Calculated properties

mBJ predicts that chalcopyrite ZnSnN2 (I-42d) has a calculated lowest direct band-gap energy E_dir of 1.037 eV. r2SCAN+rVV10 gives ordered CdSe₀.₂₅Te₀.₇₅ (R3̄m) a density of states N(E) averaged over approximately E_F ± 0.2 eV of 0.359 states/eV per atom. PBEsol gives TiCo₃B (Pm3̄m) (remark: without LO-TO splitting) a highest-frequency Γ mode without LO–TO splitting of 759 cm-1. HSEsol gives AuIn (P4/nmm) a density of states N(E) averaged over approximately E_F ± 0.4 eV of 0.262 states/eV per atom.